When the band of the twist of CH2 bonded to C and Si (mixed with the rock of CH3 bonded to C; the lower in wavenumber of 2 such; one mode per cell) at the reacting site after the step Si-H* + Si(nPr)Cl3 → Si-Si(nPr)Cl2* + HCl on Si(100)-(2×1), with one H on each dimer atom (1.2 nm² cell) is calculated with DFT-PBEsol (remark: the product may have lower forms), the harmonic normal-mode frequency is 962 1/cm.

We ran rev-vdW-DF2 on the band of the O-H stretch of hydrogen-bonded OH bonded to Si (one mode per cell) at the reacting site after the step O-H* + RuCp2 → O-Ru(C5H5)* + CpH on SiO2(101) (α-cristobalite, 4.9 single silanols/nm²) (simulation cell of 1.6 nm²) (remark: such values missed their lab check in r2SCAN+rVV10; the product may have lower forms) and found that its harmonic normal-mode frequency is 3371 1/cm.